reaction Ru(acac)(CO)2* → Ru(acac)(CO)* + CO* on Al/Ru-terminated RuAl(110), acac: acetylacetonate; harmonic transition-state theory on rev-vdW-DF2 (remark: this method missed its lab check on barriers); log10 of the forward rate constant in s⁻¹ (200 °C) 6.6; log10 of the forward rate constant in s⁻¹ (300 °C) 7.5; log10 of the forward rate constant in s⁻¹ (400 °C) 8.2; log10 of the backward rate constant in s⁻¹ (300 °C, per site at unit coverages) 4.7
H transfer to the surface (Si3H8* → SiH3SiH2SiH2* + H*) on the Si-terminated NbSi2(10-12) slab with a preadsorbed Br layer of 6.5 atoms nm⁻², surface cell area 1.53 nm²; harmonic transition-state theory on rev-vdW-DF2 (remark: this method missed its lab check on clean surfaces' barriers; the surface itself rearranges; an adsorbed state may be short-lived; the layer rearranges into a higher form than its reference, and a lower one may exist; the barrier may be far too high, as the top wasn't joined to the reactant; getting through the layer probably has a higher barrier; no saddle, as the path falls straight to the products); log10 of the forward rate constant in s⁻¹ (200 °C) 7.8; log10 of the forward rate constant in s⁻¹ (300 °C) 8.4; log10 of the forward rate constant in s⁻¹ (400 °C) 8.8; log10 of the backward rate constant in s⁻¹ (300 °C, per site at unit coverages) 8.8